Calculations on cubic silver (Fm-3m) (tensile loading in the [100] direction, uniaxial stress state) with r2SCAN (remark: past the first instability in r2SCAN) yield a length of the most stretched Ag–Ag bond at 27.5% tensile strain of 3.251 Å, a length of the most stretched Ag–Ag bond at 30% tensile strain of 3.291 Å, a length of the most stretched Ag–Ag bond at 32.5% tensile strain of 3.330 Å, a length of the most stretched Ag–Ag bond at 35% tensile strain of 3.371 Å, a length of the most stretched Ag–Ag bond at 37.5% tensile strain of 3.411 Å and a length of the most stretched Ag–Ag bond at 40% tensile strain of 3.453 Å.